Computed values

formula, symmetry, method, result
Ti-Ta-Co compound Ti5TaCo4, P4/mmm, DFT-r2SCAN, imaginary part of the interband dielectric function at 0.5 eV 68; imaginary part of the interband dielectric function at 0.75 eV 40; imaginary part of the interband dielectric function at 1 eV 26; imaginary part of the interband dielectric function at 1.25 eV 22; imaginary part of the interband dielectric function at 1.5 eV 22; imaginary part of the interband dielectric function at 2 eV 20
Mg-Ag-Ga compound Mg2Ag3Ga2, C2/m, DFT-r2SCAN, imaginary part of the interband dielectric function at 3 eV 14; imaginary part of the interband dielectric function at 5 eV 3.3
Zr-Cu-Al compound ZrCu2Al2, P4/nmm, DFT-r2SCAN, imaginary part of the interband dielectric function at 3 eV 15; imaginary part of the interband dielectric function at 5 eV 10
Cu3Au-type Pt3Cd, -, DFT-r2SCAN, imaginary part of the interband dielectric function at 0.5 eV 41; imaginary part of the interband dielectric function at 0.75 eV 49; imaginary part of the interband dielectric function at 1 eV 54; imaginary part of the interband dielectric function at 1.25 eV 31; imaginary part of the interband dielectric function at 1.5 eV 24; imaginary part of the interband dielectric function at 2 eV 21
Ba5Rh2Zn5, C2/m, DFT-r2SCAN, imaginary part of the interband dielectric function at 3 eV 8.1; imaginary part of the interband dielectric function at 5 eV 3.4
vanadium molybdenum boride V2MoB2, P4/mbm, DFT-r2SCAN, imaginary part of the interband dielectric function at 0.5 eV 72; imaginary part of the interband dielectric function at 0.75 eV 50; imaginary part of the interband dielectric function at 1 eV 45; imaginary part of the interband dielectric function at 1.25 eV 35; imaginary part of the interband dielectric function at 1.5 eV 30; imaginary part of the interband dielectric function at 2 eV 25
Mg2VNi9, P4/mmm, DFT-r2SCAN, imaginary part of the interband dielectric function at 0.5 eV 50; imaginary part of the interband dielectric function at 0.75 eV 52; imaginary part of the interband dielectric function at 1 eV 71; imaginary part of the interband dielectric function at 1.25 eV 71; imaginary part of the interband dielectric function at 1.5 eV 52; imaginary part of the interband dielectric function at 2 eV 31
magnesium molybdenum iridium boride Mg2MoIr5B2, P4/mbm, DFT-r2SCAN, imaginary part of the interband dielectric function at 3 eV 24; imaginary part of the interband dielectric function at 5 eV 10
BaAlAs2, Immm, r2SCAN+rVV10, imaginary part of the interband dielectric function at 3 eV 5.7; imaginary part of the interband dielectric function at 5 eV 12
La3Ni2Sn7, Cmmm, DFT-r2SCAN, imaginary part of the interband dielectric function at 3 eV 16; imaginary part of the interband dielectric function at 5 eV 8.1
Ca-Y-Pt compound CaYPt10, Pmmm, DFT-r2SCAN, imaginary part of the interband dielectric function at 0.5 eV 98; imaginary part of the interband dielectric function at 0.75 eV 53; imaginary part of the interband dielectric function at 1 eV 57; imaginary part of the interband dielectric function at 1.25 eV 37; imaginary part of the interband dielectric function at 1.5 eV 29; imaginary part of the interband dielectric function at 2 eV 20
Sr3Ni2Ir7, R-3m, DFT-r2SCAN, imaginary part of the interband dielectric function at 3 eV 11; imaginary part of the interband dielectric function at 5 eV 6.5